According to BEEF-vdW on rev-vdW-DF2 geometries, an ordered monolayer of the sulfonic acid C8H18O3S (R-SO3H → RSO3* + H*, R = octyl, H* on a surface anion) on bare rutile TiO2(110) (2.61 molecules per nm², 1 per cell) (remark: not checked against measurements; sensitive to the slab's thickness) has a reaction energy per molecule (from the uncoated surface and the gas, negative if favourable) of -2.20 eV.

At the rev-vdW-DF2 level, an ordered monolayer of the phosphonic acid C18H39O3P (R-PO(OH)2 → RPO3H* + H*, R = octadecyl, H* on a surface anion) on bare tetragonal SrTiO3(001), SrO-ended (4.95 molecules per nm², 3 per cell) (remark: not checked against measurements) shows a reaction energy per molecule (from the uncoated surface and the gas, negative if favourable) of -4.17 eV and a reaction energy per area (from the uncoated surface and the gas, negative if favourable) of -20.7 eV/nm².